Simulation summary

r2SCAN meta-GGA run on Hf2AlC MAX phase, (11-20) surface, 6.5 Å film finished: E_surf = 2.35 J/m²
DFT (PBEsol) run on CsLi2BiBr6 [R-3], (11-20) surface, 10.4 Å film finished: E_surf = 0.18 J/m²